{"formula": "monoclinic ZrO2", "sg": "P21/c", "case": "Mg on Zr's site next to Si on Zr's site, charge -1, spin 1/2, about C1 symmetry, nucleus: Zr with 7 O at 2.04 to 2.30 Å, 2.15 Å from the atom with the most spin", "xc": "hybrid DFT (HSE06)", "remark": "this charge is never the stable one; the isotropic part is numerically unsure by about 3 MHz; the isotropic part lacks core polarization", "A(⁹¹Zr) principal value (smallest in magnitude) [MHz]": 7.64, "intermediate-magnitude principal value of the ⁹¹Zr hyperfine tensor [MHz]": 8.83, "⁹¹Zr hyperfine interaction tensor eigenvalue of greatest magnitude [MHz]": 9.90}